{"compound": "4H-SiC", "space_group": "P63mc", "system": "W on Si's site, 4H polytype, quasi-cubic (k) Si site, neutral, 2 unpaired electrons", "method": "HSE06 (partly with r2SCAN force constants) + T-matrix", "remark": "not checked against measurements; leaves out scattering by the defect's spin or reorientation; from a small supercell, whose images affect the defect strongly", "lowest resonance frequency of phonon scattering from scattering phase shifts, sharp and broad resonances alike [THz]": 2.6}
{"compound": "C", "space_group": "Fd-3m", "system": "Ca on C's site, charge +2, 2 unpaired electrons", "method": "HSE06 (partly with r2SCAN force constants) + T-matrix", "remark": "not checked against measurements; leaves out scattering by the defect's spin or reorientation; rough, as its spin state depends on the k-points", "lowest resonance frequency of phonon scattering from scattering phase shifts, sharp and broad resonances alike [THz]": 4.4}